Simulation summary

At the B2GP-PLYP-D3(BJ)//ωB97X-D3(BJ) level, the gas-phase dissociative ionization e⁻ + MoO2Me → Mo(O)Me⁺ + O + 2 e⁻ (remark: not checked against measurements) shows a thermochemical onset at 0 K of 14.21 eV.
According to PBE0-D3(BJ)//ωB97X-D3(BJ), the gas-phase dissociative electron attachment e⁻ + Zn(allyl)Cl → ZnCl + allyl⁻ (remark: not checked against measurements) has a thermochemical onset at 0 K of 1.95 eV.
At the CCSD(T)//ωB97X-D3(BJ) level, the gas-phase EI fragmentation CClBrI + e⁻ → [CBrI]⁺ + Cl + 2e⁻ (remark: not checked against measurements) shows a thermochemical onset at 0 K of 11.39 eV.
At the B2GP-PLYP-D3(BJ)//ωB97X-D3(BJ) level, the gas-phase dissociative electron attachment e⁻ + LaCl3(NCMe) → LaCl2(NCMe) + Cl⁻ (NCMe: acetonitrile) (remark: not checked against measurements) shows a thermochemical onset at 0 K of 1.66 eV.